Formula  Space group  Method  Drude plasma frequency [eV]  Fermi velocity vF (rms) [×10⁵ m/s]  λ × ρ0 [×10⁻¹⁶ Ω m²]  ωp,min [eV]  Maximum Drude plasma frequency [eV]  Best-axis ρλ [×10⁻¹⁶ Ω m²]
Cu4Hf3Si4  Immm  r2SCAN  3.87  5.64  19.4  3.63  4.00  18.7
Al3V4Sc2C3  C2/c  r2SCAN  2.06  1.87  23.2  1.85  2.35  18.8
InIrY2  P4/mmm  r2SCAN  4.61  6.44  16.2  3.93  4.91  13.8
Y8SiBi3Te4  R-3m  r²SCAN+rVV10  3.82  6.77  23.4  3.81  3.84  23.3